Compound & Space group & Method & Remark & Formation energy referenced to the Cc phases of CdZn2S3 and CdMg2S3 [meV per atom] \\
\hline
Cd2Mg3ZnS6 & P1, triclinic & HSE06 & doubtful: it includes the strain energy of another functional's geometry & 2.541 \\